Computed values

trigonal In2Sn7 (space group P-31m)
functional: r²SCAN
atomic volume: 27.2 Å³ per atom

monoclinic K2Sb4O7 (space group C2/c)
functional: r²SCAN
atomic volume: 20.4 Å³ per atom